Simulation summary

1. H8AsPF2 (Cm): r2SCAN+D3(BJ)-ATM (remark: doubtful: it includes the strain energy of another functional's geometry) mixing energy relative to H$_{4}$PF and H$_{4}$AsF in the P63mc structure 0.133 meV per atom